{"formula": "MgLaPdSi2", "sg": "I-4m2", "xc": "DFT-PBEsol", "resistivity at 300 K [μΩ cm]": 16}
{"formula": "Zr₂AlN", "sg": "No. 160", "xc": "DFT-PBEsol", "resistivity at 300 K [μΩ cm]": 25}
{"formula": "Ti2HfSn", "sg": "Cmcm", "case": "on the lattice of Ti2TaSn", "xc": "DFT-r2SCAN", "resistivity at 300 K [μΩ cm]": 41}
{"formula": "ordered Hf₀.₅Zr₁.₅GeN", "sg": "No. 156", "xc": "DFT-PBEsol", "resistivity at 300 K [μΩ cm]": 19}
{"formula": "Ru2GeSb", "sg": "Pmc21", "xc": "DFT-r2SCAN", "resistivity at 300 K [μΩ cm]": 87}
{"formula": "MoTaNb2C2", "sg": "P3m1", "xc": "DFT-r2SCAN", "resistivity at 300 K [μΩ cm]": 22}
{"formula": "TiNbSiC", "sg": "No. 187", "xc": "DFT-PBEsol", "resistivity at 300 K [μΩ cm]": 26}
{"formula": "fcc Ir", "sg": "Fm-3m", "case": "-0.8% biaxial strain in the (111) plane", "xc": "DFT-PBEsol", "resistivity at 300 K [μΩ cm]": 4, "measured": "unstrained Ir (Fm-3m): resistivity = 5.1 μΩ cm (295 K, residual resistivity subtracted)"}